Simulation summary

Calculations on Cu2BeSiS4 [I-42m] with hybrid DFT (HSE06) yield a calculated least direct gap of 2.90 eV and a density of 3.61 g/cm³.
With DFT (r2SCAN), we obtain for RePdPt7Pb [I4/mmm] a shear modulus of 68 GPa and a Young's modulus of 187 GPa.
Calculations on Ti3SbN [Pm-3m] with DFT (r2SCAN) yield a formation energy of -0.98 eV per atom.
With DFT-PBE, we obtain for CaTiN2 [P4/nmm] a density of 3.53 g/cm³, an energy above competing phases of -96 meV/atom and a cohesive energy of 5.83 eV/atom.